Simulation summary

Experiment gives Cs2SnTe4 (orthorhombic) a density of 5.04 g/cm³ (single crystal, calculated from lattice parameters, X-ray). According to r2SCAN+rVV10, Cs2SnTe4 in C2/m has a calculated density of 4.72 g cm⁻³ and a cohesive energy E_c of 2.89 eV atom⁻¹.
According to DFT (r2SCAN), hexagonal Ir2RuZn9 in P63/mmc, no. 194 has a calculated density of 10.98 g cm⁻³, an E_compound − E_competing phases of 31 meV/atom, a cohesive energy E_c of 3.03 eV atom⁻¹ and a density of states at the Fermi energy of 0.41 per eV per atom.